DFT results

HSEsol gives Y2Pt6P (C2/m) a N(E) within ~0.4 eV of EF of 0.276 states/eV per atom, a Hill shear modulus of 64.94 GPa, a modulus of elasticity (Hill average) of 175.3 GPa and a Poisson's ratio νH in the Hill approximation of 0.350.
SCAN+rVV10 predicts that neutral S_{Se} (site 3 of 4) in a sheet of Sn3GeS4Se4 (36-atom cell) has an electron affinity χ of 5.49 eV.
r2SCAN predicts that the (11-20) Hf2PtNiSi2 surface (#160) (10.4 Å film) has an electron affinity χ of 4.01 eV.
HSE06+D3(BJ) gives a sheet of AgS2 (Fmmm) (3 layers) a calculated band gap Eg of 0.00 eV.
r2SCAN predicts that a (100) film of Ir3Co (about 8 Å thick, with Fe for the outermost Co) (remark: doubtful) has a net magnetization of 0.86 μB/atom.
LDA predicts that the (10-10) CaScSe2 surface (#166) (5.7 Å film) (remark: doubtful: it includes the strain energy of another functional's geometry) has a specific surface energy of 1.23 J/m^2.
HSE06 gives the (110) surface of LaSc2Ni (P4/mmm) (4.6 Å film) a calculated band gap Eg of 0.00 eV.
HSE06 predicts that neutral V_{Ga} (6-fold site) in MgZnGa4O8 (#12) (28-atom cell, from the pure elements) (remark: doubtful: it includes the strain energy of another functional's geometry) has an E_form of 10.26 eV.
HSE06 predicts that the (100) Na3TaS4 surface (#121) (15.4 Å film) has an avg. NN distance rNN of 2.431 Å, a separation of the film's two opposite outermost atomic planes of 14.97 Å and a minimum nearest-neighbour distance of 2.239 Å.
r2SCAN+rVV10 gives La3MnGaSe7 (#173) (remark: not the ground state) a largest on-site spin moment of 4.469 μB.
PBEsol predicts that Co_{Ru} in OsRuP4 (#10) (1 in 8) has a substitution energy E_sub of 0.61 eV.
HISS gives the (110) surface of Hf2NiC (Cmcm) (9.8 Å film) a calculated band gap Eg of 0.00 eV.
PBEsol predicts that the (100) Ba2TbNbO6 surface (#87) (5.9 Å film) has an electron affinity χ of 2.15 eV.
PET-MAD-S 1.6 (machine-learned potential) predicts that the (001) Au3CuIn surface (#59) (15.6 Å film) has a specific surface energy of 0.80 J/m^2.
r2SCAN+rVV10 gives the (11-20) Ti3Pt2NiGe3 surface (#156) (4.1 Å film) an E_vac − E_VBM of 4.35 eV.
N12 predicts that the (10-10) Cd6Se5Te surface (#157) (13.1 Å film) has a calculated band gap Eg of 1.28 eV.